Calculated properties

the hexagonal WN(0001)/tetragonal CuGaS₂(110) interface was studied in r²SCAN+rVV10 with HSE06 band edges (remark: this method failed a lab check: a barrier's change between two metals on one substrate), where its n-type Schottky barrier equals 0.506 eV and its p-type Schottky barrier equals 1.68 eV.
Within r²SCAN+rVV10 with HSE06 band edges, 1L-PdSe₂ in contact with 1T-TaS₂ (remark: this method failed a lab check: a barrier's change between two contacts, against spectra) is found to have an n-type Schottky barrier of 1.44 eV and a p-type Schottky barrier of 0.801 eV.
Within r²SCAN+rVV10 with HSE06 band edges, the cubic YH₂(110)/zircon-type HfSiO₄(101) interface (remark: this method failed a lab check: a barrier's change between two metals on one substrate) is found to have an n-type Schottky barrier of 2.34 eV and a p-type Schottky barrier of 4.95 eV.
Within r²SCAN+rVV10 with HSE06 band edges, the cubic TaC(100)/monoclinic SrBi₂O₄(100) interface (remark: this method failed a lab check: a barrier's change between two metals on one substrate) is found to have an n-type Schottky barrier of 0.578 eV and a p-type Schottky barrier of 2.96 eV.
Within r²SCAN+rVV10 with HSE06 band edges, P63/mmc NbSe2(0001) on R-3c Ga2O3(0001) (remark: this method failed a lab check: a barrier's change between two metals on one substrate) is found to have an n-type Schottky barrier of 3.00 eV and a p-type Schottky barrier of 1.63 eV.
Within r²SCAN+rVV10 with HSE06 band edges, the hexagonal Co(101̄0)/orthorhombic Sb₂Se₃(101) interface (remark: this method failed a lab check: a barrier's change between two metals on one substrate) is found to have an n-type Schottky barrier of 0.796 eV and a p-type Schottky barrier of 0.545 eV.
Pnma TiSi(001) on P-4m2 HgCdTe2(100) [zincblende (110)] was studied in r²SCAN+rVV10 with HSE06 band edges (remark: this method failed a lab check: a barrier's change between two metals on one substrate), where its n-type Schottky barrier equals -0.394 eV and its p-type Schottky barrier equals 0.826 eV.
Pm-3m NiAl(110) on Fm-3m K2PtCl6(110) was studied in r²SCAN+rVV10 with HSE06 band edges (remark: this method failed a lab check: a barrier's change between two metals on one substrate), where its n-type Schottky barrier equals 0.680 eV and its p-type Schottky barrier equals 2.24 eV.
Within r²SCAN with HSE06 band edges, the GaSb(110)–HfB₂ interface (remark: this method failed a lab check: a barrier's change between two contacts on one III–V crystal; this method failed a lab check: a barrier's change between two nitrides or other such compounds on Si or Ge) is found to have an n-type Schottky barrier of 0.385 eV and a p-type Schottky barrier of 0.153 eV.
the rhombohedral Bi(011̄2)/orthorhombic MgB₄(100) interface was studied in r²SCAN+rVV10 with HSE06 band edges (remark: this method failed a lab check: a barrier's change between two metals on one substrate), where its n-type Schottky barrier equals 1.38 eV and its p-type Schottky barrier equals -0.710 eV.
Within r²SCAN+rVV10 with HSE06 band edges, Fm-3m Al(110) on Amm2 La4O4Se3(100) (remark: this method failed a lab check: a barrier's change between two metals on one substrate) is found to have an n-type Schottky barrier of 1.31 eV and a p-type Schottky barrier of 0.923 eV.
Pm-3m Cu3Au(100) on P-1 Nb2Se9(001) was studied in r²SCAN+rVV10 with HSE06 band edges (remark: this method failed a lab check: a barrier's change between two metals on one substrate), where its n-type Schottky barrier equals 0.691 eV and its p-type Schottky barrier equals 0.797 eV.
Ni(111)/BeAl₂O₄(101) was studied in r²SCAN+rVV10 with HSE06 band edges, where its n-type Schottky barrier equals 4.73 eV.
1L-SnS₂ in contact with HfSiS was studied in r²SCAN+rVV10 with HSE06 band edges (remark: this method failed a lab check: a barrier's change between two contacts, against spectra), where its n-type Schottky barrier equals 0.266 eV and its p-type Schottky barrier equals 2.20 eV.
Within r²SCAN+rVV10 with HSE06 band edges, the fcc Cu(100)/cubic SrTe(100) interface, fit 2 (remark: this method failed a lab check: a barrier's change between two metals on one substrate) is found to have an n-type Schottky barrier of 0.631 eV and a p-type Schottky barrier of 1.57 eV.
Within r²SCAN+rVV10 with HSE06 band edges, the cubic PrB₆(111)/hexagonal NaO(0001) interface (remark: this method failed a lab check: a barrier's change between two metals on one substrate; 4f levels left out) is found to have an n-type Schottky barrier of 1.46 eV and a p-type Schottky barrier of 2.51 eV.
Within r²SCAN+rVV10 with HSE06 band edges, Pmmn Cu3Sn(001) on I41/a BaWO4(001) (remark: this method failed a lab check: a barrier's change between two metals on one substrate) is found to have an n-type Schottky barrier of 1.84 eV and a p-type Schottky barrier of 4.38 eV.
Bi(0001)/MgF₂(101) was studied in r²SCAN+rVV10 with HSE06 band edges, where its n-type Schottky barrier equals 2.80 eV.
the hexagonal Ti(101̄0)/orthorhombic Y₃TaO₇(110) interface was studied in r²SCAN+rVV10 with HSE06 band edges (remark: this method failed a lab check: a barrier's change between two metals on one substrate), where its n-type Schottky barrier equals 1.16 eV and its p-type Schottky barrier equals 3.90 eV.
the tetragonal Ni₃P(100)/monoclinic Li₃TaO₄(001) interface, fit 2 was studied in r²SCAN+rVV10 with HSE06 band edges (remark: this method failed a lab check: a barrier's change between two metals on one substrate), where its n-type Schottky barrier equals 2.36 eV and its p-type Schottky barrier equals 3.80 eV.
P6/mmm YSi2(10-10) on I-42d AgGaS2(110), fit 3 was studied in r²SCAN+rVV10 with HSE06 band edges (remark: this method failed a lab check: a barrier's change between two metals on one substrate), where its n-type Schottky barrier equals 0.848 eV and its p-type Schottky barrier equals 1.42 eV.
Within r²SCAN+rVV10 with HSE06 band edges, the tetragonal Pd₄S(001)/c-BN(100) interface (remark: this method failed a lab check: a barrier's change between two metals on one substrate) is found to have an n-type Schottky barrier of 3.49 eV and a p-type Schottky barrier of 2.30 eV.
Ni(001)/YF₃(111) was studied in r²SCAN+rVV10 with HSE06 band edges, where its n-type Schottky barrier equals 3.97 eV.
Within r²SCAN+rVV10 with HSE06 band edges, 1L-SnS₂ in contact with Ti₃C₂Cl₂ (remark: this method failed a lab check: a barrier's change between two contacts, against spectra) is found to have an n-type Schottky barrier of 0.259 eV and a p-type Schottky barrier of 2.20 eV.